1. Ti3As2Te2 (R-3m): isotropic Eliashberg theory in PBEsol isotropic Migdal–Eliashberg critical temperature 0.4 K
2. Ra2AgO4 (I4/mmm, no. 139): isotropic Eliashberg theory in PBEsol isotropic Migdal–Eliashberg critical temperature 0.0 K
3. CoBe4Si (F-43m, no. 216): isotropic Eliashberg theory in PBEsol isotropic Migdal–Eliashberg critical temperature 0.7 K